At the DFT-r2SCAN level, TaAl3 (space group I4/mmm) (D022 structure, in biaxial tension in (110), equal strains in the plane, free along its normal) shows a biaxial modulus (at small strain) of 365 GPa.